BeZnTe₂(010) slab (Cm, monoclinic), 8.2 Å thick film | PBEsol | VBM depth below vacuum 5.3 eV
B₂PAs(110) slab (I4̄2d, tetragonal), 11.5 Å thick film | PBEsol+D3(BJ) | VBM depth below vacuum 5.2 eV
MgZrN₂(110) slab (I4₁/amd, tetragonal), 7.9 Å thick film | mTASK | VBM depth below vacuum 2.9 eV
14H-PbI₂ (P3m1, trigonal), isolated sheet, 4 ML | r²SCAN+rVV10 | VBM depth below vacuum 6.4 eV
Ag₂GeS₂Se(110) slab (Cmc2₁, orthorhombic), 18.0 Å thick film | LDA | VBM depth below vacuum 5.6 eV
Rb₂AgCl₇(010) slab (C2/m, monoclinic), 13.7 Å thick film | mBEEF | VBM depth below vacuum 7.4 eV
HfSnPtSe₆ (Cm, monoclinic), isolated sheet, 1 layer thick | HSE06+D3 | VBM depth below vacuum 6.2 eV
Cd₃ZnS₃Te(112̄0) slab (R3m, rhombohedral), 12.4 Å thick film | PBEsol | VBM depth below vacuum 5.9 eV
Hf₂TiSnS₈ (C2/m, monoclinic), isolated sheet, 1 layer thick | HISS | VBM depth below vacuum 7.4 eV
Cd₂SnO₄(100) slab (C2/m, monoclinic), 10.0 Å thick film | r²SCAN+rVV10 | VBM depth below vacuum 6.5 eV
double perovskite La₂NiRuO₆(010) slab, 8.5 Å thick film | HSE06 | VBM depth below vacuum 5.3 eV
MnPt3O8, Sb substituting for Pt in a sheet, 1 in 9 | HSE06 (remark: doubtful: the cell may not be fully relaxed) | VBM depth below vacuum 7.1 eV
Sn4TeS7 (P3m1), sheet, 2 layers | rVV10 (remark: doubtful) | VBM depth below vacuum 6.4 eV
Sr2IrNiO6 (I4/m), (100) surface, 8.2 Å film | HSE06 | VBM depth below vacuum 4.9 eV
Sn2Ge2S3Se5, sheet | r²SCAN+rVV10 (remark: doubtful) | VBM depth below vacuum 6.4 eV
SrMnF6 (R-3m), (11-20) surface, 3.6 Å film | r²SCAN+rVV10 | VBM depth below vacuum 8.8 eV
AlSiP₃(001) slab (Pnma, orthorhombic), 6.1 Å thick film | r²SCAN+D3(BJ) | VBM depth below vacuum 5.4 eV
MgZn₃SSe₃(010) slab (Cm, monoclinic), 10.0 Å thick film | r²SCAN+D4 | VBM depth below vacuum 6.2 eV
ScI₃ (R3̄, rhombohedral), isolated sheet, 4 ML | HSE06+D3 | VBM depth below vacuum 6.9 eV
La2CoMnO6 (P21/c), (010) surface, 8.1 Å film | r2SCAN | VBM depth below vacuum 4.8 eV
Rb₂NbO₃F, (100) thin film, about 10 Å thick, with sodium in place of the outermost rubidium | HSE06 | VBM depth below vacuum 5.7 eV
BeP₂(001) slab (P2₁/c, monoclinic), 3.4 Å thick film | PBEsol | VBM depth below vacuum 5.5 eV
SrScSn(100) slab (P4/nmm, tetragonal), 9.5 Å thick film | HSE06 | VBM depth below vacuum 3.0 eV
Cd₄ZnSeTe₄(100) slab (I4̄m2, tetragonal), 6.7 Å thick film | PBEsol | VBM depth below vacuum 5.2 eV